PbHfO₂S (P4/mmm), at p = 3 GPa | DFT-PBE | calculated minimum vertical band gap 1.539 eV
Zn₂MgBr₆ (P-3m1) | HSE06@PBE | calculated minimum vertical band gap 3.609 eV
GeSi₃O₈ (C2), under biaxial strain of -1% in the (001) plane | HSE06@PBE | calculated minimum vertical band gap 6.853 eV
PbCdS₂ (P3m1) | hybrid DFT (HSE06) | calculated minimum vertical band gap 2.576 eV
kesterite Ag₂ZnSiSe₄, uniaxially strained by +1% along [100] | PBEsol+D3(BJ) | calculated minimum vertical band gap 0.664 eV
WMoTe4 (P-6m2) | GW (G0W0@PBE) | calculated minimum vertical band gap 1.299 eV
wurtzite ZnO (P63mc), +3% biaxial strain in the (11-20) plane, other dimensions held | DFT-PBE | calculated minimum vertical band gap 0.568 eV [expt.: unstrained ZnO (P63mc): band gap 3.37 eV (300 K)]
InGa3S4 (P3m1) | PBE0 | calculated minimum vertical band gap 2.864 eV